Calculated properties

## O_i near the a-HfO2/a-In2O3 interface, layer: amorphous In2O3, distance from interface 1: 6.8 Å, bonded atoms: 1 In + 2 O (charge +2), 4 In (charge -2)
r²SCAN results
remark: one site in one model; a metastable level in HSE06; the glass itself may hold the carrier; includes a wider rearrangement of the stack; the defect moves or rebonds away from this site; not converged with the cell's size; its depth differs with its charge; the same calculation in HSE06 missed its lab check
E(-1/-2) − E_V, with E_V of amorphous In2O3: 0.83 eV